Computed values

When CuIn4AlTe8 (P-42m, No. 111) is calculated with PET-OMAD-S (machine-learned potential), the enthalpy of formation is -0.27 eV atom⁻¹.
We ran PET-OMat-S (machine-learned potential) on Sc4Al3N7 (R3m, No. 160) and found that its enthalpy of formation is -1.60 eV atom⁻¹.
When CsAgCl2 (P4/nmm) is calculated with PBEsol, the enthalpy of formation is -1.27 eV atom⁻¹.
We ran revTPSS on HfAlC2 (P4/mmm) and found that its enthalpy of formation is -0.20 eV atom⁻¹.
We ran SevenNet-l3i5 (machine-learned potential) on W2RuPt (I4/mmm, No. 139) and found that its enthalpy of formation is -0.12 eV atom⁻¹.
We ran r2SCAN+rVV10 on YZn3P3 (P6_3/mmc, No. 194) and found that its enthalpy of formation is -0.74 eV atom⁻¹.
We ran LDA on HfV3S3Se5 (Pm, No. 6) (remark: doubtful: it includes the strain energy of another functional's geometry) and found that its enthalpy of formation is -0.92 eV atom⁻¹.
We ran r²SCAN on Y4NiCu3 (P4/mmm, No. 123) and found that its enthalpy of formation is -0.26 eV atom⁻¹.
When wurtzite AlAs (P63mc) is calculated with LDA, the enthalpy of formation is -0.47 eV atom⁻¹. As measured, AlAs (F-43m) has a formation enthalpy of -0.603 eV/atom (298 K).
We ran MACE-MPA-0+D3(BJ) (machine-learned potential) on Mg3Sc2O6 (R3m, No. 160) and found that its enthalpy of formation is -3.19 eV atom⁻¹.
We ran r2SCAN+SOC on CuAg (I4_1/amd, No. 141) and found that its enthalpy of formation is 0.13 eV atom⁻¹.
When Sc2YAlN4 (P4mm, No. 99) is calculated with MACE-MPA-0 (machine-learned potential), the enthalpy of formation is -1.52 eV atom⁻¹.
When Ti3S3SeTe2 (P31m) is calculated with rev-vdW-DF2, the enthalpy of formation is -1.23 eV atom⁻¹.
We ran HSE06 on La2AlSi2 (Immm, No. 71) (remark: doubtful: it includes the strain energy of another functional's geometry) and found that its enthalpy of formation is -0.72 eV atom⁻¹.
When gamma′-TiNi3 is calculated with TM, the enthalpy of formation is -0.45 eV atom⁻¹. Experiment gives TiNi3 (hexagonal, P63/mmc) a formation enthalpy of -33.5 kcal/mol (298 K).
We ran rev-vdW-DF2 on Ir2CoAl4 (R-3m, No. 166) and found that its enthalpy of formation is -0.76 eV atom⁻¹.
When RbMgP (P4/nmm) is calculated with PBEsol, the enthalpy of formation is -0.64 eV atom⁻¹.
We ran r²SCAN on Zr3N2 (R-3m, No. 166) and found that its enthalpy of formation is -1.60 eV atom⁻¹.
We ran PBEsol on Rb2AgAlCl6 (Fm-3m, No. 225) and found that its enthalpy of formation is -1.57 eV atom⁻¹.
When Pd2Mg3 (P-3m1, No. 164) is calculated with MACE-MPA-0 (machine-learned potential), the enthalpy of formation is -0.56 eV atom⁻¹.
When BaSnF4 (Amm2, No. 38) is calculated with PBEsol, the enthalpy of formation is -3.06 eV atom⁻¹.
We ran r²SCAN on Ba2ZnSeO6 (Fm-3m) and found that its enthalpy of formation is -1.98 eV atom⁻¹.
We ran LDA on MgY2F8 (C2/m, No. 12) and found that its enthalpy of formation is -4.20 eV atom⁻¹.
We ran PBEsol+D3(BJ) on CuHg2GaSe4 (I-4, No. 82) (remark: doubtful: it includes the strain energy of another functional's geometry) and found that its enthalpy of formation is -0.27 eV atom⁻¹.
When NiCuAl (Cmcm) is calculated with HSE06, the enthalpy of formation is -0.44 eV atom⁻¹.
When TaNb3V6Al2 (R3m, No. 160) is calculated with BEEF-vdW, the enthalpy of formation is -0.14 eV atom⁻¹.
We ran PBEsol on Cd3ZnSeTe3 (R3m, No. 160) and found that its enthalpy of formation is -0.42 eV atom⁻¹.
We ran MS0 on HfNb2TaN4 (P3m1, No. 156) and found that its enthalpy of formation is -1.26 eV atom⁻¹.
We ran SCAN on ZrTa2AlC2 (P6_3mc, No. 186) (remark: doubtful: it includes the strain energy of another functional's geometry) and found that its enthalpy of formation is -0.69 eV atom⁻¹.
When BaAgI2Br (C2, No. 5) is calculated with PET-OMat-S (machine-learned potential), the enthalpy of formation is -1.37 eV atom⁻¹.
We ran rVV10 on Ti4C2SbTe (P-6m2, No. 187) and found that its enthalpy of formation is -0.66 eV atom⁻¹.
We ran r2SCAN+SOC on RhAgCu2 (Pmm2, No. 25) and found that its enthalpy of formation is 0.18 eV atom⁻¹.